Compound  Space group  Case  Method  Result  experiment
Cs₂LiIr(CN)₆  Fm-3m, cubic  gap: HSE06, wavelength: 589, thickness: 500  an independent-particle absorption spectrum (r²SCAN+rVV10, shifted to HSE06's gap)  constringence 43.2  -
Pd₂Se₃S  P-3m1, trigonal  -  r²SCAN+rVV10  density 6.90 g/cm^3; decomposition energy ΔE_d (compound minus competing phases) 25 meV atom⁻¹; atomization energy per atom 3.65 eV per atom; density of states at the Fermi level 0.36 per eV per atom  -
RbLiCl2  Cmcm  -  r²SCAN0  average volume per atom 26.6 Å³ per atom  -
manganese(III) orthophosphate  P2₁/c, monoclinic  -  r²SCAN+U+rVV10  magnetic moment 0.67 μB/atom  -
CaCd₂S₃  P-3m1, trigonal  -  r²SCAN+rVV10  density 4.78 g/cm^3; decomposition energy ΔE_d (compound minus competing phases) 40 meV atom⁻¹; atomization energy per atom 3.66 eV per atom  -
Sr₂TiGeO₆  P4/mmm, tetragonal  -  r2SCAN  formation energy -2.96 eV per atom  -
NaMo₃O₆  P2₁/m, monoclinic  -  r²SCAN+rVV10  density 5.42 g/cm^3; decomposition energy ΔE_d (compound minus competing phases) 52 meV atom⁻¹; atomization energy per atom 5.68 eV per atom; density of states at the Fermi level 0.18 per eV per atom  -
Ho₂Nb₂Ru₇Ge₆  Fmmm, orthorhombic  nonmagnetic calculation  PBE  formation energy -0.46 eV per atom  -
AgCrF₃  P-1, triclinic  -  r²SCAN+U  magnetic moment 0.00 μB/atom  -
Ba₂CdO₃  Cmcm, orthorhombic  -  DD-r²SCANH with spin-orbit coupling  computed band-gap energy 4.67 eV  -
K₄O(O₂)  C2/m, monoclinic  -  r2SCAN  magnetic moment 0.00 μB/atom  -
Tb₃Hf₂B₁₀  P6/mmm, hexagonal  -  PBE  average volume per atom 11.3 Å³ per atom  -
rubidium cyanate  P4mm, tetragonal  -  HSE06  computed band-gap energy 5.66 eV  -
Li₂MgTi₃O₈  R3m, rhombohedral  -  r2SCAN  density 3.53 g/cm^3; decomposition energy ΔE_d (compound minus competing phases) 40 meV atom⁻¹; atomization energy per atom 6.04 eV per atom  -
LaFeI₅Br  P1, triclinic  -  r²SCAN+rVV10  density 4.80 g/cm^3; decomposition energy ΔE_d (compound minus competing phases) 94 meV atom⁻¹; atomization energy per atom 3.27 eV per atom  -
BeB₂O₄  Cc, monoclinic  nonmagnetic calculation  r2SCAN  atomization energy per atom 6.61 eV per atom  -
strontiohurlbutite (SrBe₂(PO₄)₂)  -  -  DD-RSH-CAM with spin-orbit coupling  computed minimum direct energy gap less the fundamental gap with the dielectric-dependent range-separated hybrid DD-RSH-CAM 0.00 eV  -
germanium(II) fluoride  Pbcn, orthorhombic  -  r²SCAN+rVV10  density 4.01 g/cm^3; decomposition energy ΔE_d (compound minus competing phases) 39 meV atom⁻¹; atomization energy per atom 4.13 eV per atom  GeF2 (P212121): cohesive energy 4.19 eV per atom (heats of formation); GeF2 (orthorhombic, P212121): density 3.64 g/cm³ (298 K)
Ba2AuTaO6  I4/mmm  -  HSE06  computed lowest direct bandgap 2.61 eV  -
KNaO  C2/m, monoclinic  -  r2SCAN  density 2.43 g/cm^3; atomization energy per atom 2.80 eV per atom  -
SrMn2Si2  I4/mmm  -  r2SCAN  max. atomic moment 3.65 Bohr magnetons; saturation magnetisation μ_0M_s 0.00 T; abs(P(E_F)) 0.0 %; energy advantage of parallel spin alignment over the best alternative arrangement -200 meV per magnetic atom  -
LiTi₂O₄  R-3m, rhombohedral  -  r²SCAN+U  density 3.69 g/cm^3; density of states at the Fermi level 0.10 per eV per atom  -
NiS₂O₇  P2₁, monoclinic  -  PBE  formation energy -1.11 eV per atom  -
aluminium trifluoride  I4/mcm, tetragonal  -  r2SCAN  magnetic moment 0.00 μB/atom  -